DFT results

With DFT-r2SCAN, we obtain for thenardite-type Cd2SiO4 a calculated least direct gap of 2.29 eV.
With DFT-HSE06, we obtain for YAuO2 (space group R-3m) a calculated least direct gap of 3.60 eV, a density of 8.02 g/cm³ and an energy above competing phases of 30 meV/atom.
Calculations on orthorhombic Be2PN3 (space group Imm2, No. 44) with DFT-r2SCAN yield a calculated least direct gap of 3.28 eV.
With DFT-HSE06, we obtain for Tm2PtO2Se2Cl2 (space group P-3m1) (remark: 4f levels left out) a calculated least direct gap of 2.23 eV.
Calculations on hexagonal Y2O2S (space group P6_3/mmc, No. 194) with DFT-HSE06 yield a calculated least direct gap of 4.17 eV.
Calculations on Rb2Pd3Se4 (space group Fmmm) with DFT-HSE06 yield a calculated least direct gap of 1.82 eV.
Calculations on rhombohedral Zn3YP3 (space group R3m, No. 160) with DFT-HSE06 yield a calculated least direct gap of 2.02 eV.
With DFT-HSE06, we obtain for monoclinic BiIrAs (space group P2_1/c, No. 14) a calculated least direct gap of 0.60 eV.
With DFT-HSE06, we obtain for monoclinic AuKS2 (space group C2/m, No. 12) a calculated least direct gap of 2.21 eV.
Calculations on hexagonal LiNaS (space group P6_3/mmc, No. 194) with DFT-r2SCAN yield a calculated least direct gap of 3.88 eV.
With DFT-HSE06, we obtain for trigonal ZnThSbP (space group P3m1, No. 156) a calculated least direct gap of 1.80 eV, a density of 6.75 g/cm³ and an energy above competing phases of 174 meV/atom.
With DFT-HSE06, we obtain for tetragonal KBr2Cl (space group P4/mmm, No. 123) a calculated least direct gap of 2.81 eV.
With DFT-HSE06, we obtain for rhombohedral TaAl2NaN4 (space group R-3m, No. 166) a calculated least direct gap of 2.29 eV.
With DFT-HSE06, we obtain for tetragonal ordered Rb0.5Na0.5F (space group P4/nmm, No. 129) a calculated least direct gap of 7.91 eV.
With DFT-HSE06, we obtain for monoclinic MoTeO5 (space group P2_1, No. 4) a calculated least direct gap of 3.38 eV.
Calculations on orthorhombic SeOF2 (space group Pca2_1, No. 29) with DFT-HSE06 yield a calculated least direct gap of 5.75 eV.